CGe₅Si₂ (Pmm2, No. 25)
functional: PET-OMat-S (machine-learned potential)
average volume per atom: 19.3 Å³/atom

Mo₄N₃ (I4/mmm, No. 139)
functional: HISS
average volume per atom: 10.6 Å³/atom

CoFe₂Mn₂Ni (P4mm, No. 99)
functional: DFT-HSE06
remark: doubtful: it relaxed to a cell whose proportions differ from the given one's by over 8%
average volume per atom: 13.5 Å³/atom

TiNbB4 (Pmmm), 1 + 1 superlattice
functional: AM05
average volume per atom: 8.7 Å³/atom

K2BaSrI6 (R3), -1.5% biaxial strain in the (0001) plane
functional: PET-MAD-S 1.6 (machine-learned potential)
average volume per atom: 50.0 Å³/atom

Li₂Sc₃Zn (P4/mmm, No. 123)
functional: MACE-MPA-0 (machine-learned potential)
average volume per atom: 20.2 Å³/atom

AsBiFe₄ (Imma, No. 74)
functional: DFT-HSE06
average volume per atom: 16.6 Å³/atom

C₆NbTa₅ (P6̄2m, No. 189)
functional: DFT-r2SCAN
average volume per atom: 12.1 Å³/atom

GeSi₃Ti₄Zr₄ (I4mm, No. 107)
functional: DFT-PBEsol
average volume per atom: 17.3 Å³/atom

InGa4BAs6 (P3m1)
functional: DFT-r2SCAN
average volume per atom: 22.2 Å³/atom

CdMgO₇Zn₅ (Cm, No. 8)
functional: DFT-PBEsol
average volume per atom: 12.3 Å³/atom

Li₂P₂RbSc (P3̄m1, No. 164)
functional: DFT-r2SCAN
average volume per atom: 20.9 Å³/atom

HfFeS2 (P-31m)
functional: PET-OMat-S (machine-learned potential)
remark: not the ground state
average volume per atom: 16.3 Å³/atom

Al₄La (I4/mmm, No. 139)
functional: PET-MAD-S 1.6 (machine-learned potential)
average volume per atom: 21.0 Å³/atom

LiSe₂Y (R3m, No. 160)
functional: DFT-r2SCAN
average volume per atom: 24.3 Å³/atom

Ta₃W₅ (Cmmm, No. 65)
functional: EAM (force field)
average volume per atom: 16.5 Å³/atom